crystal  system  method  remark  result
silanol-terminated SiO2 (α-cristobalite, (101) face) with 4.9 single ≡Si–OH sites per nm²  Mn atom (in C7H9Mn; bonded to 5 C, and to 2 O of the surface) of the adsorbed product of the step O-H* + Mn(EtCp)2 → O-Mn(EtCp)* + EtCpH, surface coverage 0.61 nm⁻²  r²SCAN on r²SCAN+rVV10 geometries  the product may have lower forms; less sure, as electrons probably drifted into a level that the hole pulls down  Q_Bader of Mn (final state, incl. core-hole charge) 1.46 e; Mn local magnetic moment (spin part, with core hole) 3.61 μB; extra electrons in the adsorbate's Bader volumes with the core hole relative to the ground state (overestimate of charge transfer) 0.24
a-HfO2, initially bare, after adding HF at 0.8 nm⁻²  recoil ejection of F from the surface, primary knock-on atom F, 0.21 Å deeper than the outermost atom, 1 F–Hf bond to the slab, directed along the normal toward vacuum, 1.19 nm² cell, 0 K  r²SCAN+rVV10 on r²SCAN geometries  not checked against measurements; a learned potential made the glass  frozen-geometry removal energy E_rem of neutral F 7.25 eV